Simulation summary

Compound & Symmetry & System & Method & net magnetization [μ_B/atom] \\
\hline
Co$_{2}$LaBO$_{6}$ & R32 & - & PBE & 0.48 \\
Mn2PCl & P3m1 & spins ferromagnetic & PBEsol & 1.51 \\
VTiBa$_{2}$O$_{6}$ & P4/mmm & - & PBE & 0.10 \\
Ni4N & Pm-3m & - & PBEsol & 0.32 \\